First-principles data

orthorhombic Np2O(PO4)2 (Cmce, no. 64) was studied in r²SCAN, where its effective electron mass in the b direction equals 8.5 mₑ, its conduction-band effective mass along a equals 13 mₑ and its c-axis electron effective mass equals 24 mₑ.